{"formula": "Ca2BiSbO6", "sg": "R-3", "case": "using the Ba2BiSbO6 cell parameters", "xc": "DD-RSH-CAM", "theoretical bandgap energy [eV]": 4.25}
{"formula": "K3Ag3BiP", "sg": "R3m", "xc": "HSE", "theoretical bandgap energy [eV]": 1.74}